Crystal  Symmetry  Case  Method  Work function φ [eV]
(11-2)-oriented monoclinic Fe6Ga2Al surface  C2/m  -  r²SCAN  4.6
MnCo2Al4  R-3m  (01-15) surface  r²SCAN  4.5
(10-13)-oriented beta′-Mg9Si5 surface  -  -  r²SCAN  3.5
Ca8Y  I4/mmm  (411) surface  r²SCAN  2.9
(110)-oriented tetragonal FeZn surface  P4/mmm  -  r²SCAN  4.4
(110)-oriented orthorhombic HfVW surface  Imma  -  r²SCAN  3.7
(011)-oriented orthorhombic Pt4Si surface  Pbcm  -  r²SCAN  5.3
(110)-oriented tetragonal ScHf4TaGe4 surface  P4/m  -  r²SCAN  4.2
(301)-oriented orthorhombic ErPtSi surface  Pnma  -  r²SCAN  3.8
(310)-oriented Cr3Si-type Ti3Pt surface  -  -  r²SCAN  3.9
(201)-oriented orthorhombic CaPtGe surface  Pnma  -  r²SCAN  3.3
(331)-oriented Heusler ScAu2Al surface  -  -  DFT-LDA  4.5